compound  space group  case  method  remark  result
amorphous InGaO_x (In/Ga = 1/1)  -  O atom (neighbours Ga at 1.86 Å (which has 5 O), Ga at 1.86 Å (4 O), In at 2.26 Å (6 O), In at 2.53 Å (7 O)), undefected host, quenched structure no. 4, broadening width 1 eV, energies corrected to reproduce the experimental peak in ZnO  LAK with a full core hole on r2SCAN geometries  not checked against measurements; a learned potential made the glass  σ_peak (O K-edge absorption, 1st of 3 peaks) 1.05 Mb; maximum cross-section σ_max of O K-edge absorption peak 2 of 3 0.98 Mb; oxygen K-edge X-ray absorption cross section at peak 3 of 3 0.56 Mb
AlHI on the Al-terminated (001) surface of θ-phase CuAl2  -  -  RPBE//rev-vdW-DF2  the same calculation in rev-vdW-DF2 missed its lab check  formation energy using bulk aluminum and the gas-phase HI molecule as references -1.28 eV
Ti3AlC–monoclinic HfO2–Ti3AlC junction with all three layers (001)-oriented  -  O atom (bonded to 3 Hf at 2.06 to 2.11 Å; 4.9 Å into the monoclinic HfO2(001) from the electrode's outer plane) in a stack  r2SCAN ΔSCF  atoms' shifts narrowly missed their lab check; one small model of the interface; the stack's own moments are left out; the oxide's binding energies are probably too high  O 1s binding energy relative to the Fermi level, calibrated to one measured line 531.75 eV
α-cristobalite SiO2(101) with 4.9 single silanols per nm²  -  band of the O-H stretch of OH bonded to Si (2 modes per cell) at the reacting site before the step O-H* + SiH2I2 → O-SiH2I* + HI, 1.6 nm² cell  PBEsol  such values missed their lab check in r2SCAN+rVV10  harmonic band position averaged over modes with intensities as weights 3588 cm^-1
ordered Hf0.5Zr0.5O2  P2_1  O-site H, ordered alloy, Wyckoff position 2a, neighbors: 2 Zr + 1 Hf + 1 O, mean distance 2.21 Å  DD-RSH-CAM  the carriers may be the host's own; a charge may not be stable; this method missed its lab check  (1+/0) level relative to the valence band maximum 5.66 eV; (1+/0) level's depth below the conduction band minimum 1.08 eV; (0/1−) level relative to the valence band maximum 5.67 eV; (0/1−) level's depth below the conduction band minimum 1.07 eV
gaseous BMe2⁺  -  singlet, cation of: dimethylboron  ωB97X-D3(BJ)  -  zero-point vibrational energy (ZPVE) 2.018 eV
Ta(CH3)2(NH3)Cl2* decomposition to Ta(CH3)2Cl2* and NH3* over the N-terminated (10-11) facet of epsilon-TaN  -  -  r2SCAN+rVV10//rev-vdW-DF2  this method puts whole depositions too far uphill  reaction energy relative to isolated adsorbed species, without coadsorbate interactions -0.87 eV
bixbyite In2O3  -  In-site vanadium, on In bonded to 6 O at 2.19 Å on average, magnetization 1 μB per cell at charge +1 and 2 μB per cell at charge 0  DD-r2SCAN  the carrier changes its orbital on the way; such barriers missed their lab check, and real ones can be far lower  ΔEb for electron capture, q = +1 (classical, from potential energy curves along the configuration coordinate) 0.01 eV; Marcus barrier for electron capture in charge state +1 0.01 eV
CH3CHO(a) → CH3CO(a) + H(a) on the Cu(111) facet  -  -  optB88-vdW//rev-vdW-DF2  not checked against measurements  reaction energy relative to isolated adsorbed species, without coadsorbate interactions 0.29 eV
gaseous BeBr  -  name: beryllium monobromide  ωB97X-D3(BJ)  -  zero-point vibrational energy (ZPVE) 0.044 eV; harmonic vibrational frequency 707 cm^-1
missing O atom near the interface of amorphous Al2O3 with amorphous InGa3Zn2O8  -  1.3 Å into the amorphous Al2O3 from interface 2, total charge 0, reaction: the O vacancy + H2 → 2 H on its cations  r2SCAN+rVV10  one path at one site in one model; not checked against measurements  forward activation energy 0.20 eV; activation energy of the reverse reaction 1.54 eV; total-energy change from initial to final state -1.35 eV
gas-phase oxidative addition RhCp + CH3OH → RhH(CH3O)Cp  -  -  ωB97M-V//ωB97X-D3(BJ)  this method missed its lab check on activation energies  Δ‡H at 298 K (singlet PES, referenced to separated reactants) 17.1 kJ mol⁻¹